{"compound": "RuAl", "space_group": "Pm-3m", "system": "H-O pair (interstitial H and interstitial O), CsCl type structure, 108-site supercell, 2.42 Å apart, sharing no host neighbours, H beside 2 Ru and 2 Al, O beside 2 Al and 2 Ru", "method": "RPBE on rescaled r2SCAN geometries", "remark": "not checked against measurements", "binding energy (positive if they attract) [eV]": -0.196}
{"compound": "one Ga adatom on free-standing monolayer 1H-MoS2 with a pore made by emptying the three S columns around one ring", "system": "activated state for permeation through the membrane", "method": "r2SCAN+rVV10", "distance from the sheet's mid-plane [Å]": 0.00, "Bader charge of Ga [e]": -0.12, "Hirshfeld moment of Ga [μB]": 0.02, "net spin moment [μB]": 1, "shortest Ga-Mo distance [Å]": 2.35, "deformation energy of the sheet [eV]": 1.51}
{"compound": "bare, unpassivated (110) In0.5Ga0.5As", "system": "O atom (bonded to C, and to Ga of the surface) of intact adsorbed HCOOH, areal coverage of 0.69 per square nanometer", "method": "PBEsol ΔSCF on r2SCAN+rVV10 geometries", "remark": "its lab check passed, but had no case like this; the alloy is an ordered stand-in; less sure, as electrons probably drifted into a level that the hole pulls down", "core-level O 1s binding energy (from the vacuum level of the adsorbate-free surface, calibrated to one measured line) [eV]": 537.77}
{"compound": "pristine (110) face of NiAl", "system": "ordered monolayer of the carboxylic acid C13H23F3O2 (R-COOH → RCOO* + ½ H2, R = 12,12,12-trifluorododecyl)", "method": "BEEF-vdW on rev-vdW-DF2 geometries", "remark": "this kind of calculation missed its lab check", "packing density with the lowest energy per molecule (out of 2.89, 3.46 and 4.33) [molecules/nm²]": 2.89}